Pb4S3Se [R-3m], (11-20) surface, 10.7 Å film
functional: DFT (PBE)
surface energy γ: 0.43 J/m^2

Hf6ZrTiN8 [Fm-3m]
functional: SCAN
remark: doubtful: it includes the strain energy of another functional's geometry
formation energy referenced to the Pm-3m phases of Hf3ZrN4 and Hf3TiN4: -1.872 meV per atom

InSc2Y3P6 [P3m1], neutral phosphorus antisite on the yttrium site (P_Y) (site 3 of 3), 48-atom host supercell, chemical potentials taken from the elemental phases
functional: DFT (PBEsol)
formation energy E_f: 4.47 eV

alpha-gallium oxide
functional: DFT-LDA
remark: doubtful: it includes the strain energy of another functional's geometry
enthalpy of formation: -2.17 eV atom⁻¹
experimental value: Ga2O3 (C2/m): formation enthalpy = -1080 kJ/mol

α-germanium, substitutional phosphorus impurity (P_Ge), 6.25% P doping
functional: DFT (PBE)
a: 5.766 angstrom
mean dopant-site bond length (CN = 4): 2.494 angstrom
relative change in mean atomic volume: 0.292 %

BST50 (BaSrTi2O6) [Amm2], fluorine replacing oxygen (F_O) (site 2 of 4), 8.33% F doping
functional: HSE03
remark: doubtful
M_tot per cell: 0.250 μ_B
largest on-site spin moment: 0.071 μ_B

SiSn (010) [Imm2], 4.2 Å film with H-terminated surfaces
functional: DFT-LDA
CBM depth below vacuum: 3.94 eV

PbSi4C5 [R3m]
functional: DFT (PBE)
a: 3.219 angstrom
unit cell dimension c: 39.97 angstrom

WMoO6 [Pm]
functional: r2SCAN+rVV10
computed largest energy gap near the Fermi level: 1.718 eV
computed energy separation between the highest filled and lowest empty states: 1.718 eV

Pt4Se5Te3 [P3m1]
functional: r2SCAN+D3(BJ)
density of electronic states g(E) within roughly 0.4 eV on either side of the Fermi level: 0.282 states/eV per atom

SnIn3 [Fm-3m]
functional: DFT (r2SCAN)
volume: 26.9 Å^3/atom

Ga8Te4Se3S [P3m1]
functional: PBEsol+D3(BJ)
remark: doubtful: it includes the strain energy of another functional's geometry
enthalpy of formation: -0.37 eV atom⁻¹

Ga2InN3 [I-4m2], neutral gallium monovacancy (V_Ga), supercell size: 30 atoms
functional: LAK
M_tot per cell: 3 μ_B
largest on-site spin moment: 0.561 μ_B

InNa (110) [Pm-3m], thickness t = 10.7 Å
functional: DFT (PBE)
density of electronic states g(E) within roughly 0.2 eV on either side of the Fermi level: 0.490 states/eV per atom

lithium antimonide (Li3Sb) [Fm-3m], neutral lithium monovacancy (V_Li) (next to 8 Li), supercell size: 32 atoms
functional: DFT (PBE)
average displacement of first-nearest-neighbor atoms away from the defect site: -0.147 angstrom
largest host-atom relaxation distance: 0.147 angstrom

PdPtS2 [Pmm2], (110) surface, 12.1 Å film
functional: PET-OMAD-S (machine-learned potential)
surface energy γ: 0.87 J/m^2